Computed values

compound	symmetry	system	functional	⁶⁹Ga quadrupolar coupling constant CQ [MHz]	integrated spin magnetization in the atom's Voronoi volume [electrons]
wurtzite GaN	P63mc	Sc on Ga's site next to a vacancy of Ga, charge -1, spin 1, about Cs symmetry, nucleus: Ga with 4 N at 1.88 to 1.97 Å, 3.85 Å from the atom with the most spin	r²SCAN on HSE06 geometries	-23.2	-0.002
beta-gallium sesquioxide	C2/m, monoclinic	Ti on the Ga site adjacent to Be on the Ga site, charge +1, spin 1/2, on the Ga site with 4 O at a mean 1.84 Å and the Ga site with 6 O at a mean 2.00 Å, about Cs symmetry, nucleus: Ga with 4 O at 1.83 to 1.88 Å, 3.35 Å from the atom with the most spin, mean of 2 alike	PBEsol on HSE06 geometries	19.9	0.000